Y4Co4SiGe3 in I4mm
functional: PET-OMat-S (machine-learned potential)
Voigt–Reuss–Hill shear modulus: 50.67 GPa
modulus of elasticity (Hill average): 127.4 GPa
highest Γ-point phonon frequency of the simulation cell: 341.0 cm^-1
mixing enthalpy with respect to P4/nmm YCoSi and P4/nmm YCoGe: 1.084 meV atom⁻¹
νH: 0.257
longitudinal sound velocity vl (polycrystalline): 4.917 km/s

orthorhombic LiAgK2TeSe in I212121, orthorhombic
functional: PET-MAD-S 1.6 (machine-learned potential)
Voigt–Reuss–Hill shear modulus: 13.50 GPa
modulus of elasticity (Hill average): 34.27 GPa
νH: 0.270
longitudinal sound velocity vl (polycrystalline): 3.294 km/s
polycrystalline transverse sound velocity: 1.850 km/s
elastic Debye temperature θD: 201.7 K

ZnCN2 in R-3m
functional: DFT (LDA)
Voigt–Reuss–Hill shear modulus: 32.10 GPa
modulus of elasticity (Hill average): 89.58 GPa
stiffness matrix element C11: 184.7 GPa
stiffness matrix element C12: 77.38 GPa
stiffness matrix element C13: 103.0 GPa

orthorhombic Al2GaAs2Sb in Imm2, orthorhombic
functional: BEEF-vdW
Voigt–Reuss–Hill shear modulus: 35.81 GPa
modulus of elasticity (Hill average): 88.87 GPa
νH: 0.241
Vickers hardness predicted by an empirical model: 5.408 GPa
longitudinal sound velocity vl (polycrystalline): 4.981 km/s

BaYB2O6 in R-3
functional: SevenNet-0 (machine-learned potential)
Voigt–Reuss–Hill shear modulus: 22.45 GPa
modulus of elasticity (Hill average): 60.33 GPa
stiffness matrix element C11: 126.3 GPa
stiffness matrix element C12: 58.95 GPa
stiffness matrix element C13: 48.95 GPa
stiffness matrix element C33: 61.62 GPa

cubic SnInRhRu in F-43m, cubic
functional: PET-OMat-S (machine-learned potential)
Voigt–Reuss–Hill shear modulus: 50.06 GPa
modulus of elasticity (Hill average): 135.5 GPa
stiffness matrix element C11: 204.2 GPa
stiffness matrix element C12: 129.4 GPa
stiffness matrix element C44: 60.85 GPa
νH: 0.354

cubic In2Y6O in Fm-3m, cubic
functional: PET-OMAD-S (machine-learned potential)
Voigt–Reuss–Hill shear modulus: 35.70 GPa
modulus of elasticity (Hill average): 90.25 GPa
stiffness matrix element C11: 101.7 GPa
stiffness matrix element C12: 44.79 GPa
stiffness matrix element C44: 41.54 GPa
νH: 0.264

Li3NbV2Co3Al3 in Imm2
functional: PET-OMat-S+D3(BJ) (machine-learned potential)
Voigt–Reuss–Hill shear modulus: 96.34 GPa
modulus of elasticity (Hill average): 237.7 GPa
highest Γ-point phonon frequency of the simulation cell: 561.9 cm^-1
mixing enthalpy with respect to F-43m LiNbCoAl and F-43m LiVCoAl: 8.775 meV atom⁻¹
νH: 0.234
longitudinal sound velocity vl (polycrystalline): 7.100 km/s

orthorhombic CaBa2Na3P2As in Amm2, orthorhombic
functional: PET-MAD-S 1.6 (machine-learned potential)
Voigt–Reuss–Hill shear modulus: 26.21 GPa
modulus of elasticity (Hill average): 63.57 GPa
νH: 0.213
longitudinal sound velocity vl (polycrystalline): 4.490 km/s
polycrystalline transverse sound velocity: 2.712 km/s
elastic Debye temperature θD: 297.7 K

cubic Ru7Ti in Fm-3m, cubic
functional: DFT-PBEsol
Voigt–Reuss–Hill shear modulus: 163.3 GPa
modulus of elasticity (Hill average): 416.6 GPa
stiffness matrix element C11: 456.1 GPa
stiffness matrix element C12: 235.7 GPa
stiffness matrix element C44: 212.6 GPa
νH: 0.275

rhombohedral Al2GaIn2As5 in R3m, rhombohedral
functional: PET-MAD-S 1.6 (machine-learned potential)
Voigt–Reuss–Hill shear modulus: 32.71 GPa
modulus of elasticity (Hill average): 83.32 GPa
stiffness matrix element C11: 109.4 GPa
stiffness matrix element C12: 39.36 GPa
stiffness matrix element C13: 32.98 GPa
stiffness matrix element C33: 123.2 GPa

rhombohedral AuSr2O2F in R-3m, rhombohedral
functional: DFT-PBEsol
Voigt–Reuss–Hill shear modulus: 11.58 GPa
modulus of elasticity (Hill average): 32.53 GPa
stiffness matrix element C11: 85.95 GPa
stiffness matrix element C12: 67.45 GPa
stiffness matrix element C13: 43.66 GPa

cubic PtHfSi in F-43m, cubic
functional: PET-OMAD-S (machine-learned potential)
Voigt–Reuss–Hill shear modulus: 59.60 GPa
modulus of elasticity (Hill average): 158.5 GPa
ΔE (vs. Pnma phase): 123.0 meV atom⁻¹
νH: 0.330
longitudinal sound velocity vl (polycrystalline): 4.406 km/s
polycrystalline transverse sound velocity: 2.219 km/s

tetragonal Al5Pt4Ni in P4/mmm, tetragonal
functional: PET-OMat-S (machine-learned potential)
Voigt–Reuss–Hill shear modulus: 29.52 GPa
modulus of elasticity (Hill average): 83.85 GPa
stiffness matrix element C11: 176.5 GPa
stiffness matrix element C12: 171.6 GPa
stiffness matrix element C13: 171.2 GPa
stiffness matrix element C33: 200.9 GPa

tetragonal HZO in I41/a, tetragonal
functional: PET-OMAD-S (machine-learned potential)
Voigt–Reuss–Hill shear modulus: 76.29 GPa
modulus of elasticity (Hill average): 200.8 GPa
highest Γ-point phonon frequency of the simulation cell: 691.3 cm^-1
νH: 0.316
longitudinal sound velocity vl (polycrystalline): 5.809 km/s
polycrystalline transverse sound velocity: 3.012 km/s

rhombohedral Zn2HgCd2S5 in R3m, rhombohedral
functional: MACE-MPA-0 (machine-learned potential)
Voigt–Reuss–Hill shear modulus: 19.10 GPa
modulus of elasticity (Hill average): 51.31 GPa
stiffness matrix element C11: 79.25 GPa
stiffness matrix element C12: 42.88 GPa
stiffness matrix element C13: 35.62 GPa
stiffness matrix element C33: 105.5 GPa